First-principles data

Crystal & Case & Functional & Maximum restoring force on SiF [eV/Å] & Vertical displacement of SiF at maximum force [Å] & Polar angle of the SiF flight direction upon escape from the surface [°] & Tangential translational energy of the SiF fragment as it breaks free of the surface [eV] & Rovibrational kinetic energy of SiF as it clears the surface [eV] & Slab kinetic energy at the moment of SiF escape [eV] \\
\hline
SiO$_2$(101) (α-cristobalite) with a surface F density of 4.9 nm⁻² & recoil ejection of SiF from the surface, one run with SiF recoiling as a unit at an initial 24.24 eV along the outward normal, bound to the surface by 3 Si–O bonds, its Si starting 1.45 Å below the uppermost atom, 1.63 nm² supercell at 0 K & r2SCAN molecular dynamics & 12.26 & 1.02 & 28 & 0.72 & 1.42 & 2.42 \\
hydrogen-terminated silicon (111) surface (one H per topmost atom) after replacing 0.9 hydrogen atoms per square nanometer with fluorine & recoil ejection of SiF from the surface, 8.119 eV center-of-mass recoil of SiF along the outward normal, with its Si atom 1.63 Å below the highest atom and 3 Si-Si bonds to the substrate, cell area 1.15 nm², T = 0 K, one trajectory & r2SCAN molecular dynamics & 4.91 & 1.02 & 1 & 0.00 & 0.06 & 0.87 \\